First-principles data

Within LDA, the (100) surface of Cs2TeCl4Br2 [I4/mmm] (3.8 Å film) is found to have an electron affinity (EA) of 3.56 eV.
In experiments on BaAg2GeS4 (I-42m), the band gap is 2.02 eV (tetragonal). BaAg2GeS4 [I-42m] was studied in revTPSS, where its calculated energy gap equals 0.71 eV.
Within r²SCAN, the point defect Sb_Nb (8-fold site) in Nb5Si3 [P63/mcm] (1 in 20) is found to have a near-Fermi-level density of states (DOS, window half-width ≈ 0.4 eV) of 0.658 states/eV per atom.
ordered Ta0.25Nb0.75W [Pmmm] was studied in r2SCAN+SOC, where its heat of formation equals -0.04 eV/atom.
The point defect Mn_Zn in Cu6ZnO8 [Fm-3m] (1 in 4) was studied in LDA+U (remark: doubtful: the cells may be in different spin or electronic states, so their differences needn't come from the stated change), where its near-Fermi-level density of states (DOS, window half-width ≈ 0.4 eV) equals 0.370 states/eV per atom.
The (001) surface of TiTaMo2 [Cmcm] (9.0 Å film) was studied in SevenNet-0 (machine-learned potential), where its γ_surf equals 2.45 J/m^2.
Within HSE, a neutral As vacancy in Zr5Si2As [Fmmm] (32-atom cell, from the pure elements) (remark: doubtful: it includes the strain energy of another functional's geometry) is found to have an E_form of 5.93 eV.
The point defect Sb_Sn in CoSn2 [I4/mcm] (1 in 16) was studied in r²SCAN, where its energy of substitution equals 0.19 eV.
Within r²SCAN, LaPtNi4 [Cmmm] is found to have a near-Fermi-level density of states (DOS, window half-width ≈ 0.4 eV) of 0.842 states/eV per atom, a spin polarisation near the Fermi level of -51.64 %, a Hill-averaged shear modulus GH of 68.77 GPa, a VRH-averaged elastic modulus E of 180.1 GPa, a highest spin magnetic moment among all atomic sites of 0.541 μB and an isotropic Poisson ratio (VRH) of 0.309.
Within GGA-PBEsol, NpCu2Ge2 [I4/mmm] is found to have a heat of formation of -0.13 eV/atom.
The (010) surface of HfPdSi [P21/m] (7.8 Å film) was studied in HSE12s (remark: doubtful: it includes the strain energy of another functional's geometry), where its γ_surf equals 2.37 J/m^2.
Within r²SCAN, the point defect I_Br (site 2 of 3) in a sheet of AuAlClBr3 (1 in 18) (remark: doubtful) is found to have an ionization potential of 6.97 eV.